Calculations on TaNi2Si2 (I4/mmm) with OFR2 yield a formation energy of -0.49 eV per atom. With rev-vdW-DF2, we obtain for Pb4SnS3Se2 (Imm2, No. 44) (-2% biaxial strain in the (100) plane) a volume of 27.7 Å³ per atom. Calculations on BaSr2Tl4O9 (R32) with revM06 yield a theoretical smallest direct gap of 2.830 eV. Calculations on Mg2Sc2Zr (I4/mmm) with WC yield a density of states within about 0.2 eV of the Fermi level of 0.936 states/eV per atom.